1. α-cristobalite SiO2(101) with 4.9 OCH3 per nm², recoil ejection of CH3 from the surface, kick along the outward normal to the group CH3 as a whole, which has 1 C-O bond to the surface and whose C lies 1.02 Å below the highest atom, 1.63 nm² cell at 0 K, one trajectory after a recoil of 6.186 eV: r2SCAN molecular dynamics magnetic moment summed over the atomic spheres of the CH3 at 157.25 fs 0.46 μ_B, magnetic moment summed over the atomic spheres of the CH3 at 196.25 fs 0.45 μ_B